According to transition-state theory on r2SCAN+rVV10, the reaction Ru(tmm)(CO)3 → Ru(tmm)(CO)2* + CO* (Ru(tmm)(CO)3 = tricarbonyl(trimethylenemethane)ruthenium) at a full inhibitor layer of 2,2,6,6-tetramethyl-3,5-heptanedione (enol) (bound by Hthd → C11H19O2* + ½ H2; 1.3 per nm²) on pristine Cu(111) (1.48 nm² cell, gas at 10 Pa) (remark: not checked against measurements; from a constrained structure, not a true saddle; the inhibitors move aside, over an unknown barrier; the top may be a constrained point on the way into the layer; with estimated vibrations) has a log10 of the prefactor of the reaction from the adsorbed state in s⁻¹ (250 °C) of 12.6 and a log10 of the rate constant of the reaction from the adsorbed state in s⁻¹ (250 °C) of 4.8.
At the transition-state theory on r2SCAN+rVV10 level, the reaction MoCl5 → MoCl4* + Cl* at a full inhibitor layer of benzoic acid (bound by PhCOOH + OH* → C7H5O2* + H2O; 4.5 per nm²), less one molecule per cell, on a-Al2O3 with a surface OH coverage of 7.2 per nm² (1.11 nm² cell, gas at 10 Pa) (remark: not checked against measurements; from a constrained structure, not a true saddle; one patch of a glass that a learned potential made; the slab has a lower form; with estimated vibrations) shows a log10 of the prefactor of the reaction from the adsorbed state in s⁻¹ (400 °C) of 10.3 and a log10 of the rate constant of the reaction from the adsorbed state in s⁻¹ (400 °C) of 0.9.
At the transition-state theory on r2SCAN+rVV10 level, the reaction [C3H4F3S]* + Hf(NMe2)4 → NMe2* + [C3H4F3S]Hf(NMe2)3 (Hf(NMe2)4 = tetrakis(dimethylamido)hafnium) at a full inhibitor layer of CF3C2H4SH (bound by CF3C2H4SH + OH* → C3H4SF3* + H2O; 3.3 per nm²) on a-HfO2 with a surface OH coverage of 6.7 per nm² (1.19 nm² cell, gas at 10 Pa) (remark: not checked against measurements; from a constrained structure, not a true saddle; one patch of a glass that a learned potential made; with estimated vibrations) shows a log10 of the prefactor of the reaction from the adsorbed state in s⁻¹ (250 °C) of 7.2 and a log10 of the rate constant of the reaction from the adsorbed state in s⁻¹ (250 °C) of -8.2.
At the transition-state theory on r2SCAN+rVV10 level, the reaction MoO2(acac)* + H2 → MoHO(OH)(acac)* on amorphous MoO3 with 4.1 OH per nm² (a model of molybdenum's native oxide), carrying the product of O-H* + MoO2(acac)2 → O-MoO2(acac)* + Hacac (1.46 nm² cell, gas at 10 Pa) (remark: not checked against measurements; a structure isn't fully relaxed; one patch of a glass that a learned potential made; the precursor's own reaction is doubtful; with estimated vibrations) shows a log10 of the prefactor of the reaction from the adsorbed state in s⁻¹ (250 °C) of 11.3 and a log10 of the rate constant of the reaction from the adsorbed state in s⁻¹ (250 °C) of -6.1.
At the transition-state theory on r2SCAN+rVV10 level, the reaction N-H* + RuO4 → N-RuO3(OH)* on Cl- and NH-capped β-Si3N4(0001) (6.0 and 6.0 sites/nm², respectively) (1.50 nm² cell, gas at 10 Pa) (remark: this method missed its lab check on sticking probabilities; with estimated vibrations) shows a log10 of the prefactor of the reaction from the adsorbed state in s⁻¹ (250 °C) of 11.4 and a log10 of the rate constant of the reaction from the adsorbed state in s⁻¹ (250 °C) of -17.6.
According to transition-state theory on r2SCAN+rVV10, the reaction Ru(tmm)(CO)3 → Ru(tmm)(CO)2* + CO (Ru(tmm)(CO)3 = tricarbonyl(trimethylenemethane)ruthenium) at a full inhibitor layer of butylphosphonic acid (bound by BuPO3H2 + OH* → PC4H10O3* + H2O; 3.8 per nm²), less one molecule per cell, on disordered RuO2 adlayer on Ru(0001) with surface OH coverage of 3.8 per nm² (model of native RuOx on Ru) (1.57 nm² cell, gas at 10 Pa) (remark: not checked against measurements; from a constrained structure, not a true saddle; one patch of a glass that a learned potential made; the reference layer relaxed to a lower form; with estimated vibrations) has a log10 of the prefactor of the reaction from the adsorbed state in s⁻¹ (250 °C) of 12.8 and a log10 of the rate constant of the reaction from the adsorbed state in s⁻¹ (250 °C) of -21.0.
According to transition-state theory on r2SCAN+rVV10, the reaction RuO4 → RuO4* (between the inhibitors) at a full inhibitor layer of butanoic acid (bound by nPrCOOH → C4H7O2* + ½ H2; 6.3 per nm²) on pristine Ru(0001) (1.57 nm² cell, gas at 10 Pa) (remark: not checked against measurements; from a constrained structure, not a true saddle; the adsorbed precursor is ionized, so this holds only at about one per cell; the inhibitors move aside, over an unknown barrier; the top may be a constrained point on the way into the layer; with estimated vibrations) has a log10 of the prefactor of the reaction from the adsorbed state in s⁻¹ (250 °C) of 12.1 and a log10 of the rate constant of the reaction from the adsorbed state in s⁻¹ (250 °C) of -12.9.
According to transition-state theory on r2SCAN+rVV10, the reaction Ru(PhEt)(Et-chd) → Ru(PhEt)* + Et-chd (Ru(PhEt)(Et-chd) = (1-ethyl-1,4-cyclohexadiene)(ethylbenzene)ruthenium) on amorphous Si2N2O substrate exposing 1.7 NH2, 3.4 OH and 3.4 NH sites per square nanometer (1.18 nm² cell, gas at 10 Pa) (remark: this method missed its lab check on sticking probabilities; a lower path may exist; an upper limit; from a constrained structure, not a true saddle; its edge-sharing tetrahedra may be unusually reactive; one patch of a glass that a learned potential made; the slab has a lower form; with estimated vibrations) has a log10 of the prefactor of the reaction from the adsorbed state in s⁻¹ (250 °C) of 12.1 and a log10 of the rate constant of the reaction from the adsorbed state in s⁻¹ (250 °C) of -13.1.
According to transition-state theory on r2SCAN+rVV10, the reaction AlEt3 → AlEt2* + Et* (AlEt3 = triethylaluminium) at a full inhibitor layer of aniline (bound by aniline → C6H6N* + ½ H2; 2.7 per nm²) on pristine W(110) (1.48 nm² cell, gas at 10 Pa) (remark: not checked against measurements; an unconfirmed saddle; with estimated vibrations) has a log10 of the prefactor of the reaction from the adsorbed state in s⁻¹ (250 °C) of 13.0 and a log10 of the rate constant of the reaction from the adsorbed state in s⁻¹ (250 °C) of -9.9.
According to transition-state theory on r2SCAN+rVV10, the reaction Ru(tmm)(CO)3 → Ru(tmm)(CO)2* + CO (Ru(tmm)(CO)3 = tricarbonyl(trimethylenemethane)ruthenium) at a full inhibitor layer of butanethiol (bound by BuSH + NH2* → C4H9S* + NH3; 3.4 per nm²) on Si(100)-(2×1) with one Si–NH2 and one Si–H per dimer and all Si–NH2 sites along the same edge of the row (1.18 nm² cell, gas at 10 Pa) (remark: not checked against measurements; a higher saddle may lie on the way; with estimated vibrations) has a log10 of the prefactor of the reaction from the adsorbed state in s⁻¹ (250 °C) of 13.7 and a log10 of the rate constant of the reaction from the adsorbed state in s⁻¹ (250 °C) of -10.0.
At the transition-state theory on r2SCAN+rVV10 level, the reaction O-[C3H9Si]* + MoCl5 → O-MoCl4* + [C3H9Si]Cl at a full inhibitor layer of (dimethylamino)trimethylsilane (bound by SiMe3(NMe2) + H* → SiC3H9* + C2H7N; 3.3 per nm²), less one molecule per cell, on Si0.5Ge0.5(100) terminated with OH on the Si atom and H on the Ge atom of every dimer, on alternate sides of the row (1.22 nm² cell, gas at 10 Pa) (remark: not checked against measurements; an electron may have moved between the precursor and the surface; one random arrangement of the alloy; with estimated vibrations) shows a log10 of the prefactor of the reaction from the adsorbed state in s⁻¹ (400 °C) of 11.6 and a log10 of the rate constant of the reaction from the adsorbed state in s⁻¹ (400 °C) of -5.6.
At the transition-state theory on r2SCAN+rVV10 level, the reaction O-H* + Ru(tmm)(CO)3 → O-Ru(CO)3(tmm·H)* (Ru(tmm)(CO)3 = tricarbonyl(trimethylenemethane)ruthenium) at a full inhibitor layer of ethanol (bound by EtOH + OH* → C2H5O* + H2O; 5.7 per nm²), less one molecule per cell, on OH-terminated wz-CoO(0001), 5.7 bridge-bonded OH per nm², a model for cobalt's native oxide (1.40 nm² cell, gas at 10 Pa) (remark: not checked against measurements; a higher saddle may lie on the way; from a constrained structure, not a true saddle; the constraint may raise the top; with estimated vibrations) shows a log10 of the prefactor of the reaction from the adsorbed state in s⁻¹ (250 °C) of 12.9 and a log10 of the rate constant of the reaction from the adsorbed state in s⁻¹ (250 °C) of -13.3.
At the transition-state theory on r2SCAN+rVV10 level, the reaction HfCl4 → HfCl3* + Cl* at a full inhibitor layer of (dimethylamino)trimethylsilane (bound by SiMe3(NMe2) → SiC5H14N* + ½ H2; 1.9 per nm²) on bare Ir(111) (1.59 nm² cell, gas at 10 Pa) (remark: not checked against measurements; a higher saddle may lie on the way; the inhibitors move aside, over an unknown barrier; with estimated vibrations) shows a log10 of the prefactor of the reaction from the adsorbed state in s⁻¹ (250 °C) of 13.1.
At the transition-state theory on r2SCAN+rVV10 level, the reaction O-H* + Ru(dmbd)(CO)3 → O-Ru(CO)3(dmbd·H)* (Ru(dmbd)(CO)3 = tricarbonyl(2,3-dimethylbutadiene)ruthenium) on hydroxylated wurtzite ZnO(0001), with 5.6 bridging OH per nm² (1.08 nm² cell, gas at 10 Pa) (remark: this method missed its lab check on sticking probabilities; a lower path may exist; a lower, reacted state exists; the polar slab has an unscreened field; with estimated vibrations) shows a log10 of the prefactor of the reaction from the adsorbed state in s⁻¹ (250 °C) of 11.8 and a log10 of the rate constant of the reaction from the adsorbed state in s⁻¹ (250 °C) of -3.8.
At the transition-state theory on r2SCAN+rVV10 level, the reaction Ru(EtCp)(NC4H4) → Ru(EtCp)* + NC4H4* (Ru(EtCp)(NC4H4) = (ethylcyclopentadienyl)(pyrrolyl)ruthenium) at a full inhibitor layer of acetylacetone (enol) (bound by Hacac → C5H7O2* + ½ H2; 3.4 per nm²) on clean (100)-oriented TiN surface (1.78 nm² cell, gas at 10 Pa) (remark: not checked against measurements; a surface atom is drawn up, over an unknown barrier; from a constrained structure, not a true saddle; its electronic state is in doubt; with estimated vibrations) shows a log10 of the prefactor of the reaction from the adsorbed state in s⁻¹ (250 °C) of 12.9 and a log10 of the rate constant of the reaction from the adsorbed state in s⁻¹ (250 °C) of -49.9.
At the transition-state theory on r2SCAN+rVV10 level, the reaction Hf(NMe2)4 → HfC6H18N3* + C2H5N* + H* (in which further bonds part too; Hf(NMe2)4 = tetrakis(dimethylamido)hafnium) on pristine Ta(110) (1.23 nm² cell, gas at 10 Pa) (remark: this method missed its lab check on sticking probabilities; with estimated vibrations) shows a log10 of the prefactor of the reaction from the adsorbed state in s⁻¹ (250 °C) of 12.4 and a log10 of the rate constant of the reaction from the adsorbed state in s⁻¹ (250 °C) of 8.2.